C2H4 adsorbed on the hydroxylated (0001) surface of α-Al2O3, with 15.3 bridging OH groups per nm², molecularly adsorbed at 0.73 per nm²
functional: HSE06-D3//r2SCAN+rVV10
remark: not checked against measurements
adsorption energy (negative if bound): -0.36 eV

NH3 adsorbed on H-terminated Si(100)-(2×1) with one H per dimer atom, molecularly adsorbed at 0.85 per nm²
functional: RPA@PBEsol//r2SCAN+rVV10
remark: not checked against measurements
adsorption energy (negative if bound): -0.18 eV